Calculated properties

formula & space group & case & method & remark & isotropic ³¹P hyperfine coupling a [MHz] & axial ³¹P hyperfine coupling b (A∥ = a + 2b) [MHz] \\
\hline
zinc-blende GaP & F-43m & N on P's site next to a vacancy of Ga, charge -2, spin 1/2, about C1 symmetry, nucleus: P with 3 Ga at 2.34 to 2.37 Å, with the most spin & DD-PBE0 on HSE06 geometries & the isotropic part lacks core polarization & 470 & 124 \\